{"formula": "c-In2O3", "case": "Zn-on-In substitution, In(C2) site, +3 charge state, 2 unpaired electrons, without free-carrier scattering, defect density 1×10^20 cm^-3", "xc": "r2SCAN + T-matrix and Boltzmann transport", "remark": "this method missed its lab check on dopants that give free carriers; the defect's scattering is probably a little low; leaves out scattering by the defect's spin or reorientation; rough, as an atom is too loosely held to be harmonic; sensitive to a small gap between the defect's levels", "relative lowering of the 300 K lattice thermal conductivity [%]": 40, "additional thermal resistivity at 300 K [m K/kW]": 49}
{"formula": "ZnTe", "sg": "F-43m", "case": "H on Te's site, charge +1, H relaxed off the site, like an interstitial beside a vacancy, no free-carrier scattering, 1e20 defects/cm³", "xc": "PBEsol (partly with r2SCAN force constants) + T-matrix and Boltzmann transport", "remark": "the same calculation in r2SCAN missed its lab check on dopants that give free carriers; the defect's scattering is probably a little low", "relative lowering of the 300 K lattice thermal conductivity [%]": 68, "additional thermal resistivity at 300 K [m K/kW]": 97}
{"formula": "zinc-blende GaAs", "sg": "F-43m", "case": "Sn on As's site, charge +1, 2 unpaired electrons, no free-carrier scattering, 1e20 defects/cm³", "xc": "HSE06 (partly with r2SCAN force constants) + T-matrix and Boltzmann transport", "remark": "the same calculation in r2SCAN missed its lab check on dopants that give free carriers; the defect's scattering is probably a little low; leaves out scattering by the defect's spin or reorientation; rough, as its electronic state depends on the k-points", "relative lowering of the 300 K lattice thermal conductivity [%]": 45, "additional thermal resistivity at 300 K [m K/kW]": 18}
{"formula": "3C-SiC", "case": "Ni at an interstitial site, q = +1, 1 unpaired spin, defect density 1e20 cm⁻³, without phonon-carrier scattering", "xc": "PBEsol (partly with r2SCAN force constants) + T-matrix and Boltzmann transport", "remark": "the same calculation in r2SCAN missed its lab check on dopants that give free carriers; the defect's scattering is probably a little low; leaves out scattering by the defect's spin or reorientation; may not be converged in the phonon mesh; sensitive to a small gap between the defect's levels", "relative lowering of the 300 K lattice thermal conductivity [%]": 61, "additional thermal resistivity at 300 K [m K/kW]": 3.2}
{"formula": "ZnInGaO4", "sg": "R3m", "case": "Mn on Zn's site, ordered model, charge +3, 2 unpaired electrons, no free-carrier scattering, 1e20 defects/cm³, averaged over directions", "xc": "HSE06 (partly with r2SCAN force constants) + T-matrix and Boltzmann transport", "remark": "the same calculation in r2SCAN missed its lab check on dopants that give free carriers; the defect's scattering is probably a little low; leaves out scattering by the defect's spin or reorientation; the real, disordered material conducts heat much less well; probably a little high, from the phonon mesh", "relative lowering of the 300 K lattice thermal conductivity [%]": 35, "additional thermal resistivity at 300 K [m K/kW]": 22}